DFT results

Formula & Space group & Case & Theory & Result \\
\hline
AgAuTe2 & C2/m & - & vdW-DF & lowest zone-center optical phonon frequency (negative if imaginary) 47.53 1/cm \\
Al$_{4}$In$_{2}$P$_{3}$As$_{3}$ & #156 & (0001)-plane biaxial strain: -2% & DFT (PBEsol) & lowest zone-center optical phonon frequency (negative if imaginary) 32.79 1/cm \\
Ba2ScNaO4 & P4/mmm & - & DFT (r2SCAN) & lowest zone-center optical phonon frequency (negative if imaginary) 71.20 1/cm \\
Ni$_{4}$PdCo & #65 & +2.25% biaxial (001) strain at constant perpendicular cell length & EAM (force field) & lowest zone-center optical phonon frequency (negative if imaginary) 124.4 1/cm \\
CdPO$_{2}$Cl & #11 & - & DFT (PBEsol) & lowest zone-center optical phonon frequency (negative if imaginary) -400.6 1/cm; average ε$_{∞}$ 4.378; isotropically averaged refractive index n(λ → ∞) 2.092 \\
Mg$_{2}$SiGe$_{2}$ & #8 & - & DFT (PBEsol) & lowest zone-center optical phonon frequency (negative if imaginary) 60.91 1/cm \\
PbSnSi & #164 & - & DFT (LDA) & lowest zone-center optical phonon frequency (negative if imaginary) 21.36 1/cm \\
InPdAgSc & #119 & lattice parameters set to ScIrPdIn values & hybrid DFT (HSE06) & lowest zone-center optical phonon frequency (negative if imaginary) 113.0 1/cm \\
La$_{3}$NAs$_{2}$ & #71 & - & DFT (PBEsol) & lowest zone-center optical phonon frequency (negative if imaginary) -171.4 1/cm \\
Zn$_{4}$MgS$_{3}$Se$_{2}$ & #160 & - & DFT (PBEsol) & lowest zone-center optical phonon frequency (negative if imaginary) 38.34 1/cm; average ε$_{∞}$ 6.105; isotropic average of the lattice thermal conductivity tensor at 300 K 10.21 W m-1 K-1; 300 K lattice thermal conductivity (LTC) transverse to the c axis 11.65 W m-1 K-1; average lattice thermal conductivity of the isotopically pure crystal at 300 K 10.77 W m-1 K-1; isotropically averaged refractive index n(λ → ∞) 2.471 \\
CuNiSr$_{2}$Sb$_{2}$ & #187 & (0001)-plane biaxial strain: -1.2% & DFT (PBEsol) & lowest zone-center optical phonon frequency (negative if imaginary) 63.54 1/cm \\
MgCs$_{2}$H$_{4}$ & #139 & - & PBEsol+SOC & lowest zone-center optical phonon frequency (negative if imaginary) 62.58 1/cm \\
Ni$_{2}$RhLu$_{3}$ & #123 & - & DFT (r2SCAN) & lowest zone-center optical phonon frequency (negative if imaginary) 58.50 1/cm \\
CoRuY$_{4}$ & #97 & lattice parameters set to Sc$_{4}$RuCo values & HSE03 & lowest zone-center optical phonon frequency (negative if imaginary) 93.38 1/cm \\
In$_{2}$BNAs$_{2}$ & #156 & - & DFT (LDA) & lowest zone-center optical phonon frequency (negative if imaginary) 34.99 1/cm \\
Sc$_{2}$Pd$_{2}$PBiO$_{2}$ & #99 & - & DFT (r2SCAN) & lowest zone-center optical phonon frequency (negative if imaginary) 22.72 1/cm \\